DFT results

O dangling bond (backed by one Al) with F in place of the O near the interface of amorphous Al2O3 on monolayer MoS2, in the amorphous Al2O3, 0.3 Å away from interface 2; HSE06+D3(BJ) (remark: one site in one model; includes a wider rearrangement of the stack; not checked against measurements); passivation reaction energy (negative if exothermic) exchanging atoms with F2 molecules and O2 molecules (Fermi level at mid-gap of monolayer MoS2) -2.82 eV
an O dangling bond (backed by one Si) with F in place of the O near the interface of SiO2 on the polar faces of 4H-SiC, 3.3 Å into the amorphous SiO2 from interface 1, the Si face, (0001), of 4H-SiC against SiO2; HISS (remark: one site in one model; not checked against measurements); passivation reaction energy (negative if exothermic) exchanging atoms with F2 molecules and O2 molecules (Fermi level at mid-gap of 4H-SiC) -3.64 eV